Calculated properties

r2SCAN run on tetragonal LiAg2VS4 in I-4, no. 82 finished: formation energy from the elements = -0.74 eV atom⁻¹
r2SCAN run on orthorhombic EuTc5H4 in Cmmm, no. 65 finished: formation energy from the elements = 0.05 eV atom⁻¹